Calculated properties

formula, space group, system, theory, remark, result
MgCd2HgTe4, R3m, "(11-20) surface, 11.5 Å film", HISS, -, computed smallest direct gap 2.154 eV
Mn2HfWO8, No. 65, -, r²SCAN+rVV10, not the ground state, volume 11 Å³/atom
(010) cementite-type Cr3C surface, -, 13.2-Å-thick slab, DFT-r2SCAN, -, density of states within about 0.2 eV of the Fermi level 0.895 states/eV per atom
(10-10) GdPdIn surface, No. 189, 6.6-Å-thick slab, DFT-PBEsol, -, mean distance to the nearest neighbour 2.809 Å; distance between the film's outermost nuclei 4.994 Å; shortest distance between two atoms 2.723 Å
VRuNiGa, I-4m2, "(100) surface, 7.6 Å film", DFT-PBEsol, -, surface energy 2.6 J/m2
ZrTi2TaN, No. 123, -, DFT-HSE06, -, volume 15 Å³/atom
silver aluminum telluride, No. 14, -, DFT-PBEsol, -, mean electron mass 0.11 m_e
TiCuSn4, P4/mcc, "Nb substituting for Ti, 1 in 4", DFT-HSE06, -, density of states within about 0.4 eV of the Fermi level 0.474 states/eV per atom
InCrS3, No. 36, -, rVV10, -, bulk modulus 47 GPa
W4Mo4Cr, Fmmm, "(010) surface, 14.0 Å film", DFT-PBEsol, -, density of states within about 0.2 eV of the Fermi level 0.706 states/eV per atom
Ta2VFe3, R-3m, "Zr substituting for V, 1 in 4", DFT-r2SCAN, doubtful, density of states within about 0.4 eV of the Fermi level 0.806 states/eV per atom; spin polarisation near the Fermi level 18.69 %; net spin moment of the cell 22.86 μB; largest spin moment on one atom 2.386 μB
MnPt7, No. 139, "neutral oxygen interstitial, 32-atom supercell", DFT-r2SCAN, -, largest shift of a host atom 0.291 Å
Hf2CrRh, No. 123, "neutral vacancy on the hafnium sublattice, 32-atom supercell, referenced to the pure elements", PET-OMat-S (machine-learned potential), -, defect formation energy 3.4 eV
MgHgZn2TeSe3, P1, -, DFT-HSE06, -, volume 27 Å³/atom
Ba2SrV2O8, R-3m, -, DFT-HSE06, -, volume 15 Å³/atom
Ga2AlNP2, No. 8, "neutral vacancy on the gallium sublattice (site 1 of 4), 36-atom supercell", DFT-r2SCAN, -, mean outward shift of the defect site's first shell of neighbours 0.349 Å; largest shift of a host atom 0.851 Å